compound  symmetry  case  theory  result
MgCd3S3Se  #156  -1.2% (0001) biaxial strain  DFT (r2SCAN)  minimum optical phonon frequency ω_min at the Γ point (imaginary modes negative) 31.37 cm^-1; relative permittivity εr (electronic contribution, averaged over directions) 5.146; static refractive index n(0) averaged over directions 2.268
ordered HgS0.25Te0.75  #156  -  PET-OMat-S (machine-learned potential)  minimum optical phonon frequency ω_min at the Γ point (imaginary modes negative) 17.58 cm^-1
AcHgO6I  #149  -1.5% (0001) biaxial strain  r²SCAN+D3(BJ)  minimum optical phonon frequency ω_min at the Γ point (imaginary modes negative) -51.36 cm^-1; relative permittivity εr (electronic contribution, averaged over directions) 3.797; static refractive index n(0) averaged over directions 1.949; Δn (ne − no) -0.120
TiIn3  I4/mmm  -  DFT (r2SCAN)  minimum optical phonon frequency ω_min at the Γ point (imaginary modes negative) 81.82 cm^-1